low-density amorphous structure of InGaZnO4 at 4.75 grams per cubic centimetre, Zn atom (bonded to 4 O; 3.29 Å from the defect) at interstitial H (charge -1; as H on metal; nearest metals Ga at 1.6 Å, In at 2.9 Å, Zn at 2.9 Å, In at 3.1 Å and Zn at 3.1 Å)
functional: r2SCAN
remark: not checked against measurements; a learned potential made the glass; the structure isn't a minimum in HSE06; usually not the lowest form at this charge; includes a lasting rearrangement of the glass; without the cell's charged background, about 0.2 eV higher per unit of positive charge; with the core hole its sign may differ
initial-state Zn 1s binding-energy shift (relative to its element's mean in the defect-free film): -0.15 eV
initial-state Zn 1s binding-energy shift (relative to the same atom without the defect): 0.07 eV

a-InGaZnO (In:Ga:Zn = 1:3:6), Zn atom (bonded to 4 O; to 3 O without the defect; 3.42 Å from the defect) at an O vacancy (charge +2; the missing O was bonded to 1 Ga and 3 Zn; nearest metals Ga at 2.1 Å, Zn at 2.4 Å, Zn at 2.4 Å, Zn at 2.6 Å and Zn at 2.9 Å)
functional: r2SCAN
remark: not checked against measurements; a learned potential made the glass; includes a lasting rearrangement of the glass; without the cell's charged background, about 0.2 eV higher per unit of positive charge; with the core hole its sign may differ
initial-state Zn 1s binding-energy shift (relative to its element's mean in the defect-free film): 0.35 eV
initial-state Zn 1s binding-energy shift (relative to the same atom without the defect): 0.07 eV

amorphous In-Zn-O with In:Zn = 1:5, Zn atom (bonded to 4 O; to 5 O without the defect; 2.65 Å from the defect) at interstitial H (charge -1; as a hydroxyl; nearest metals Zn at 2.4 Å, Zn at 2.5 Å, Zn at 2.5 Å, Zn at 2.6 Å and Zn at 2.7 Å)
functional: r2SCAN
remark: not checked against measurements; a learned potential made the glass; metals trap two of the electrons, and in HSE06 such forms are almost never as stable as charge +1; includes a lasting rearrangement of the glass; without the cell's charged background, about 0.2 eV higher per unit of positive charge; with the core hole its sign may differ
initial-state Zn 1s binding-energy shift (relative to its element's mean in the defect-free film): -0.55 eV
initial-state Zn 1s binding-energy shift (relative to the same atom without the defect): -0.03 eV

a-InGaZnO (In:Ga:Zn = 2:3:1), Zn atom (bonded to 5 O; to 4 O without the defect; 2.44 Å from the defect) at interstitial H (charge -1; as a hydroxyl; nearest metals Zn at 2.4 Å, In at 2.5 Å, In at 2.5 Å, In at 2.6 Å and In at 2.9 Å)
functional: r2SCAN
remark: not checked against measurements; a learned potential made the glass; metals trap two of the electrons, and in HSE06 such forms are almost never as stable as charge +1; includes a lasting rearrangement of the glass; without the cell's charged background, about 0.2 eV higher per unit of positive charge; with the core hole its sign may differ
initial-state Zn 1s binding-energy shift (relative to its element's mean in the defect-free film): -0.05 eV
initial-state Zn 1s binding-energy shift (relative to the same atom without the defect): -0.33 eV

amorphous In-Zn-O with In:Zn = 1:1, Zn atom (bonded to 4 O; 2.07 Å from the defect) at an O vacancy (charge +2; the missing O was bonded to 3 In and 1 Zn; nearest metals Zn at 2.1 Å, In at 2.4 Å, In at 2.6 Å, In at 2.7 Å and Zn at 2.8 Å)
functional: r2SCAN
remark: not checked against measurements; a learned potential made the glass; without the cell's charged background, about 0.2 eV higher per unit of positive charge; with the core hole its sign may differ
initial-state Zn 1s binding-energy shift (relative to its element's mean in the defect-free film): 0.07 eV
initial-state Zn 1s binding-energy shift (relative to the same atom without the defect): 0.28 eV

amorphous Ga-Zn-O with Ga:Zn = 5:1, Zn atom (bonded to 4 O; 3.56 Å from the defect) at an O vacancy holding two H (charge +2; as one H on metal and a hydroxyl; the missing O was bonded to 3 Ga; nearest metals Ga at 1.8 Å, Ga at 1.9 Å, Ga at 2.2 Å, Ga at 3.4 Å and Ga at 3.7 Å)
functional: r2SCAN
remark: not checked against measurements; a learned potential made the glass; without the cell's charged background, about 0.2 eV higher per unit of positive charge; with the core hole its sign may differ
initial-state Zn 1s binding-energy shift (relative to its element's mean in the defect-free film): 0.23 eV
initial-state Zn 1s binding-energy shift (relative to the same atom without the defect): 0.37 eV

amorphous In-Zn-O with In:Zn = 1:3, Zn atom (bonded to 4 O; 3.63 Å from the defect) at interstitial H (charge -1; as H on metal; nearest metals Zn at 1.7 Å, In at 1.9 Å, Zn at 2.6 Å, Zn at 2.8 Å and Zn at 3.2 Å)
functional: r2SCAN
remark: not checked against measurements; a learned potential made the glass; usually not the lowest form at this charge; without the cell's charged background, about 0.2 eV higher per unit of positive charge; with the core hole its sign may differ
initial-state Zn 1s binding-energy shift (relative to its element's mean in the defect-free film): -0.18 eV
initial-state Zn 1s binding-energy shift (relative to the same atom without the defect): -0.04 eV

amorphous Ga-Zn-O with Ga:Zn = 1:2, Zn atom (bonded to 4 O; 3.93 Å from the defect) at interstitial H (charge +1; as a hydroxyl; nearest metals Ga at 2.4 Å, Zn at 2.4 Å, Zn at 2.4 Å, Zn at 2.7 Å and Zn at 2.9 Å)
functional: r2SCAN
remark: not checked against measurements; a learned potential made the glass; includes a lasting rearrangement of the glass; without the cell's charged background, about 0.2 eV higher per unit of positive charge; with the core hole its sign may differ
initial-state Zn 1s binding-energy shift (relative to its element's mean in the defect-free film): -0.31 eV
initial-state Zn 1s binding-energy shift (relative to the same atom without the defect): -0.06 eV